Computed values

With r2SCAN meta-GGA, we obtain for a dilute Cu solute in L12 AgPt3 [Pm-3m] (remark: it replaces Ag; with a chemical potential of -0.16 eV for the replaced atom) a heat of solution ΔH_sol from the pure element of -0.64 eV.
With r2SCAN meta-GGA, we obtain for a dilute Pd solute in γ-Nb5Si3 (remark: it replaces Nb; with a chemical potential of -0.26 eV for the replaced atom) a heat of solution ΔH_sol from the pure element of 0.22 eV.
Calculations on a dilute Ag solute in Hf2Si [I4/mcm] with r2SCAN meta-GGA (remark: it replaces Si; with a chemical potential of -2.37 eV for the replaced atom) yield a heat of solution ΔH_sol from the pure element of 0.85 eV.
Calculations on a dilute Si solute in In5PrRh [P4/mmm] with r2SCAN meta-GGA (remark: it replaces In; with a chemical potential of -0.39 eV for the replaced atom) yield a heat of solution ΔH_sol from the pure element of 0.28 eV.
With r2SCAN meta-GGA, we obtain for a dilute Ca solute in Cu6O8Y [Fm-3m] (remark: it replaces Y; with a chemical potential of -8.09 eV for the replaced atom) a heat of solution ΔH_sol from the pure element of -4.83 eV.
Calculations on a dilute Te solute in ScB12 [Fm-3m] with r2SCAN meta-GGA (remark: it replaces Sc; with a chemical potential of -2.95 eV for the replaced atom) yield a heat of solution ΔH_sol from the pure element of 5.50 eV.
With r2SCAN meta-GGA, we obtain for a dilute Nb solute in Ni2S6Ta9 [P-62m] (remark: it replaces Ta; with a chemical potential of -0.3 eV for the replaced atom) a heat of solution ΔH_sol from the pure element of -0.48 eV.
With r2SCAN meta-GGA, we obtain for a dilute As solute in orthorhombic TiNiSi [Pnma] (remark: it replaces Si; with a chemical potential of -1.8 eV for the replaced atom) a heat of solution ΔH_sol from the pure element of -1.84 eV.